We ran r²SCAN-D4//ωB97X-D3(BJ) on the gas-phase dissociation Cu(vtms) → Cu + SiMe3(vinyl) (vtms: vinyltrimethylsilane) (remark: not checked against measurements) and found that its bond dissociation energy D_0 is 0.70 eV.

We ran r²SCAN-D4//ωB97X-D3(BJ) on the gas-phase dissociation Pt(CO)2(CNMe) → Pt(CO)(CNMe) + CO (CNMe: methyl isocyanide) (remark: not checked against measurements) and found that its bond dissociation energy D_0 is 1.12 eV.

When the vapor-phase elimination of atomic Br from GaClBr₂ to give GaClBr is calculated with r²SCAN-D4//ωB97X-D3(BJ) (remark: not checked against measurements), the bond dissociation energy D_0 is 3.50 eV.

We ran CCSD(T)//ωB97X-D3(BJ) on the gas-phase dissociation AlH2(NEtMe2) → AlH(NEtMe2) + H (remark: not checked against measurements) and found that its bond dissociation energy D_0 is 2.49 eV.

When the gas-phase dissociation Rh(EtCp)(cod) → Rh(EtCp) + cod (cod: 1,5-cyclooctadiene) is calculated with r²SCAN-D4//ωB97X-D3(BJ) (remark: not checked against measurements), the bond dissociation energy D_0 is 3.97 eV.

We ran PBE0-D3(BJ)//ωB97X-D3(BJ) on the gas-phase dissociation AlH2(nBu) → AlH2 + nBu (remark: not checked against measurements) and found that its bond dissociation energy D_0 is 3.18 eV.

We ran ωB97M-V//ωB97X-D3(BJ) on the vapor-phase elimination of atomic H from SbH₂Cl to give SbHCl (remark: not checked against measurements) and found that its bond dissociation energy D_0 is 2.67 eV.

We ran B2GP-PLYP-D3(BJ)//ωB97X-D3(BJ) on the gas-phase dissociation TiCpF → TiF + Cp (remark: not checked against measurements) and found that its bond dissociation energy D_0 is 4.53 eV.

We ran B2GP-PLYP-D3(BJ)//ωB97X-D3(BJ) on the vapor-phase elimination of atomic Cl from TiHCl₂ to give TiHCl (remark: not checked against measurements) and found that its bond dissociation energy D_0 is 4.66 eV.

We ran ωB97M-V//ωB97X-D3(BJ) on the vapor-phase elimination of atomic O from SnO₂ to give SnO (remark: not checked against measurements) and found that its bond dissociation energy D_0 is 2.28 eV.

When the gas-phase dissociation SnCp(OH) → Sn(OH) + Cp is calculated with CCSD(T)//ωB97X-D3(BJ) (remark: not checked against measurements), the bond dissociation energy D_0 is 2.75 eV.

We ran B2GP-PLYP-D3(BJ)//ωB97X-D3(BJ) on the gas-phase dissociation HfCpBr → HfBr + Cp (remark: not checked against measurements; a ground state's spin is unsure; spin-contaminated) and found that its bond dissociation energy D_0 is 4.80 eV.

When the vapor-phase elimination of atomic Cl from GaClI to give GaI is calculated with r²SCAN-D4//ωB97X-D3(BJ) (remark: not checked against measurements), the bond dissociation energy D_0 is 2.41 eV.

When the dissociation of gaseous ReCl into Re and Cl atoms is calculated with ωB97M-V//ωB97X-D3(BJ) (remark: not checked against measurements; includes a large, rough spin-orbit shift; a ground state's spin is unsure), the bond dissociation energy D_0 is 3.38 eV.

When the gas-phase dissociation SiH2(vinyl) → SiH(vinyl) + H is calculated with PBE0-D3(BJ)//ωB97X-D3(BJ) (remark: not checked against measurements), the bond dissociation energy D_0 is 2.92 eV.

We ran B2GP-PLYP-D3(BJ)//ωB97X-D3(BJ) on the vapor-phase elimination of atomic F from TaF₂Cl₃ to give TaFCl₃ (remark: not checked against measurements) and found that its bond dissociation energy D_0 is 5.62 eV.